Al3Cu2 (P-3m1), rhenium-on-aluminum substitution (6-fold site), 1/18 substitution by OFR2 → D(E) averaged from about 0.4 eV below to about 0.4 eV above EF 0.329 states/eV per atom